Simulation summary

* GeSi$_{9}$C$_{2}$ (P1), neutral C-site vacancy (VC) (site 1 of 2), 24-atom simulation cell, with respect to the elemental phases: r²SCAN formation energy 0.7 eV
* B$_{4}$PN$_{3}$ (P$\bar{4}$3m): GFN1-xTB (tight binding) (remark: doubtful) mean electron effective mass 0.52 m_e
* ScN (scandium(III) nitride) (I4/mmm), N-site Si (SiN), (001)-oriented, in-plane biaxial strain of -3%, 1 of 16 sites doped: PBE lattice constant a 3.094 Å, lattice constant c 4.710 Å, mean distance from the doped site to its 6 nearest neighbours 2.401 Å, change in volume per atom 2.363 %
* W4Te3SSe4 (Pm): rev-vdW-DF2 energy of mixing from WSSe and WTeSe in the Pm structure -2.397 meV/atom
* indium aluminum oxide (InAlO$_{3}$) (C2/m): AM05 (remark: doubtful) hole mass (harmonic mean over directions) 0.818 m_e
* Ta-Nb-Al compound TaNb$_{3}$Al$_{12}$ (Pmmm), Nb-site vanadium (site 2 of 2), on 1 of 6 sublattice sites: PBE lattice constant a 3.842 Å, lattice constant b 7.687 Å, lattice constant c 8.581 Å, mean distance from the doped site to its 12 nearest neighbours 2.797 Å, change in volume per atom -0.904 %
* GeSiN2O (P21): PBEsol calculated band gap 3.7 eV
* α-plumbic oxide: PBE calculated band gap 0.0 eV; vs experiment: PbO2 (β, P42/mnm): optical gap 1.7 eV
* fcc nickel, substitutional Fe impurity (FeNi), on 1 of 27 sublattice sites: PBE density of states within about 0.4 eV of the Fermi level 1.415 states/eV per atom, spin polarisation near the Fermi level -66.98 %, net spin moment of the cell 19.41 μB, largest spin moment on one atom 2.824 μB
* LiCuInGaO$_{4}$ (P3m1): HSEsol (remark: doubtful: it includes the strain energy of another functional's geometry) energy of mixing from Cu2InGaO4 and Li2InGaO4 in the P-3m1 structure -0.941 meV/atom
* WMoO6 (P4mm), V substituting for W, 1 in 4: PBE (remark: doubtful: the cell's symmetry or starting geometry may have kept it from a lower structure) net spin moment of the cell 0.108 μB, largest spin moment on one atom 0.007 μB
* ScInSi$_{2}$O$_{7}$ (C2), Si-site Sb (SbSi), on 1 of 6 sublattice sites: LDA calculated widest gap near the Fermi level 2.008 eV, calculated gap between filled and empty levels 0.000 eV
* scandium indium aluminum nitride (ScIn$_{2}$Al$_{3}$N$_{6}$) (P3m1): PBE hole mass (harmonic mean over directions) 0.508 m_e, shear modulus (Hill average) 65.91 GPa, Young's modulus (Hill average) 172.9 GPa, elastic constant C11 252.4 GPa, elastic constant C12 101.4 GPa, elastic constant C13 102.0 GPa
* Pb$_{4}$TeS$_{3}$ (Pm$\bar{3}$m): PBEsol volume 28 Å³/atom
* Li-Cd compound Li$_{3}$Cd (Fm$\bar{3}$m), (110) facet, 7.0 Å thick layer: PBEsol surface energy 0.7 J/m2
* hafnium titanium zirconium oxide (HfTiZr$_{2}$O$_{8}$) (C222): PBE0 calculated band gap 5.4 eV
* WMo$_{3}$S$_{4}$Se$_{4}$ (Cm), Mo-site vanadium (site 3 of 3), 8.33% V-doped: HSEsol calculated widest gap near the Fermi level 0.941 eV, calculated gap between filled and empty levels 0.000 eV
* Ir3Ni2 (C2/m): PBEsol calculated band gap 0.0 eV
* V-Cr-Pt compound VCrPt$_{4}$ (C2/m), (100) facet, 16.8 Å thick layer: PBE (remark: not the ground state) net magnetic moment 0.4 μB/atom
* barium strontium tin oxide (BaSr$_{2}$Sn$_{3}$O$_{9}$) (P$\bar{3}$m1): PBE mean electron effective mass 0.17 m_e
* tungsten molybdenum nitride (WMo$_{3}$N$_{4}$) (P$\bar{3}$m1): PBEsol density of states within about 0.4 eV of the Fermi level 0.411 states/eV per atom
* gallium aluminum nitride (Ga$_{3}$AlN$_{4}$) (P$\bar{4}$3m), neutral Ga-site vacancy (VGa), supercell of 32 atoms: PBE net spin moment of the cell 3 μB, largest spin moment on one atom 0.452 μB
* P-aurous bromide, two-dimensional crystal, 3-layer-thick film: LDA ionization energy 5.5 eV
* hafnium zirconium oxide (Hf$_{3}$ZrO$_{8}$) (P$\bar{4}$2m), neutral Hf-site vacancy (VHf) (site 2 of 2), supercell of 24 atoms: PBEsol net spin moment of the cell 4 μB, largest spin moment on one atom 0.605 μB